{"compound": "BaThP2O8", "space_group": "No. 15", "system": "As substitutional on P, 1 in 8", "method": "HSE06", "lattice parameter along the a axis [Å]": 12.74, "lattice parameter b [Å]": 5.475, "lattice constant c [Å]": 9.686, "avg. dopant–NN distance (4 neighbors) [Å]": 1.681, "per-atom volume change ΔV/V0 [%]": 1.049}
{"compound": "FrKAu4P2", "space_group": "No. 119", "method": "r2SCAN", "lattice parameter along the a axis [Å]": 6.077, "lattice constant c [Å]": 14.19}
{"compound": "V3SnO8", "space_group": "P2", "method": "r2SCAN", "lattice parameter along the a axis [Å]": 4.536, "lattice parameter b [Å]": 5.506, "lattice constant c [Å]": 4.927}
{"compound": "Mo2Se3Te", "space_group": "No. 187", "system": "Cl substitutional on Te, 1 in 6", "method": "r²SCAN+D3(BJ)", "lattice parameter along the a axis [Å]": 3.337, "lattice constant c [Å]": 26.52, "avg. dopant–NN distance (3 neighbors) [Å]": 2.470, "per-atom volume change ΔV/V0 [%]": -1.374}
{"compound": "HgZn2Te3", "space_group": "No. 9", "system": "In substitutional on Zn (site 2 of 2), 1 in 12", "method": "r2SCAN", "lattice parameter along the a axis [Å]": 7.725, "lattice parameter b [Å]": 13.38, "lattice constant c [Å]": 7.714, "avg. dopant–NN distance (4 neighbors) [Å]": 2.861, "per-atom volume change ΔV/V0 [%]": 2.286}
{"compound": "Mo5Cr4", "space_group": "No. 139", "system": "W substitutional on Mo (14-fold site), 10% W", "method": "r2SCAN", "lattice parameter along the a axis [Å]": 9.068, "lattice constant c [Å]": 3.041, "avg. dopant–NN distance (14 neighbors) [Å]": 2.812, "per-atom volume change ΔV/V0 [%]": 0.085}
{"compound": "LaAgIn5", "space_group": "No. 123", "system": "Sr substitutional on La, 1 in 4", "method": "r2SCAN", "lattice parameter along the a axis [Å]": 4.893, "lattice constant c [Å]": 7.589, "avg. dopant–NN distance (14 neighbors) [Å]": 3.433, "per-atom volume change ΔV/V0 [%]": 0.479}
{"compound": "IGZO", "space_group": "No. 160", "system": "Br substitutional on O (next to 3 Ga), 1 in 28", "method": "r2SCAN", "lattice parameter along the a axis [Å]": 3.388, "lattice constant c [Å]": 25.63, "avg. dopant–NN distance (3 neighbors) [Å]": 2.393, "per-atom volume change ΔV/V0 [%]": 4.228}